First-principles data

1. Ga5AlAs6 (C222): DFT-PBE hole effective mass mh* harmonically averaged over directions 0.071 mₑ
2. HfZrGe2O8 (P2): DFT-r2SCAN hole effective mass mh* harmonically averaged over directions 1.663 mₑ
3. O7Pb3Zr2 (I4/mmm): DFT-PBE hole effective mass mh* harmonically averaged over directions 0.570 mₑ
4. OPb (Cmc2_1), at the lattice parameters of SnO: DFT (LDA) hole effective mass mh* harmonically averaged over directions 1.177 mₑ
5. MgO2Sn (Aem2): DFT (LDA) (remark: doubtful) hole effective mass mh* harmonically averaged over directions 1.477 mₑ
6. BaCaTi2O6 (Fm-3m): DFT-PBEsol (remark: doubtful) hole effective mass mh* harmonically averaged over directions 0.920 mₑ
7. ordered Ge1.5Si1.5N4 (P-6), ε_biax = +0.75% in the (0001) plane: DFT-PBE (remark: doubtful) hole effective mass mh* harmonically averaged over directions 3.134 mₑ
8. Mg2PBr (R3m), -2% biaxial strain in the (11-20) plane: DFT-PBE (remark: doubtful) hole effective mass mh* harmonically averaged over directions 0.355 mₑ
9. ordered PbSe0.5Te0.5 (P4/mmm): DFT-r2SCAN hole effective mass mh* harmonically averaged over directions 0.111 mₑ
10. ordered NaTa0.5Nb0.5O3 (P4/mmm): DFT-PBE (remark: doubtful) hole effective mass mh* harmonically averaged over directions 1.627 mₑ
11. ordered In0.5Ga0.5P0.5As0.5 (P-4m2), ε_biax = +0.75% in the (001) plane: DFT-PBEsol hole effective mass mh* harmonically averaged over directions 0.071 mₑ, elastic strain energy 0.773 meV atom⁻¹, mean in-plane normal stress in the tension-positive convention 0.731 GPa
12. CsRbSn2Cl6 (P4/mmm): DFT-PBE hole effective mass mh* harmonically averaged over directions 0.112 mₑ
13. Rb5AgTe3 (P-62m): DFT-r2SCAN (remark: doubtful) hole effective mass mh* harmonically averaged over directions 2.880 mₑ
14. ordered Hf0.75Ti0.25O2 (C222): DFT-r2SCAN (remark: doubtful) hole effective mass mh* harmonically averaged over directions 2.862 mₑ
15. HfO8Sn3 (P2), at the lattice parameters of HfTi3O8: DFT-PBEsol (remark: doubtful) hole effective mass mh* harmonically averaged over directions 2.442 mₑ
16. ordered W0.5Mo0.5S0.75Se1.25 (Cm), ε_biax = +1% in the (100) plane: PBE+D3(BJ) hole effective mass mh* harmonically averaged over directions 0.772 mₑ, elastic strain energy 2.707 meV atom⁻¹, mean in-plane normal stress in the tension-positive convention 2.396 GPa